- (0001)-oriented Sr3AlN3 surface (No. 176), 13.3 Å slab: DFT (PBE) ionization energy 3.32 eV
- Bi3SbTe6 (Pm), sheet, 1 layer: r2SCAN+D3(BJ) ionization energy 5.46 eV
- stishovite (SiO2) (P42/mnm), (100) surface, 10.5 Å film: revPBE ionization energy 8.28 eV; vs experiment: SiO2 (amorphous): ionisation energy 9.4 eV
- SnBiSbTe4 (No. 160), 2D form, 1-layer: DFT-LDA (remark: doubtful) ionization energy 5.17 eV
- galena (lead sulfide), (110)-oriented surface, 8.3 Å slab: DFT (PBEsol) ionization energy 4.63 eV; vs experiment: PbS (Fm-3m): ionisation energy 5 eV (photoemission threshold)
- (10-10)-oriented ordered Ge0.75Si0.25 surface (No. 186), 13.7-Å-thick slab passivated with hydrogen: rev-vdW-DF2 ionization energy 4.04 eV
- (11-20)-oriented ordered MgS0.5Se0.25Te0.25 surface (No. 156), 10.5 Å slab: DFT (PBEsol) ionization energy 5.60 eV
- (11-20)-oriented ordered Mg0.5Zn0.5O surface (No. 166), 4.5 Å slab: DFT (PBEsol) ionization energy 4.32 eV
- MoO3, sheet: DFT-LDA ionization energy 8.73 eV
- Ge2NPO (Cc), (010) surface, 6.2 Å film: DFT (PBEsol) ionization energy 5.67 eV
- rutile SnO2 (P42/mnm), (001) surface, 8.0 Å film: PBE0@PBE ionization energy 8.25 eV; vs experiment: SnO2 (P42/mnm): ionisation energy 7.9 eV (valence band maximum relative to vacuum)
- (100)-oriented RbO surface (No. 71), 12.5 Å slab: DFT (r2SCAN) ionization energy 2.05 eV
- SnGeO4 (Cmmm), (100) surface, 12.9 Å film: DFT (PBE) ionization energy 7.84 eV
- (100)-oriented polar orthorhombic zirconia surface, 7.9 Å slab: DFT (r2SCAN) ionization energy 7.64 eV
- InGaNAs, (11-20) slab, slab thickness of about 8 Å, surface indexed in the ordered cell: PBE+D3 ionization energy 5.08 eV
- 6H-ZnS (P63mc), (10-10) surface, 4.3 Å film: DFT-LDA ionization energy 5.08 eV; vs experiment: ZnS (phase not stated): ionisation energy 7.5 eV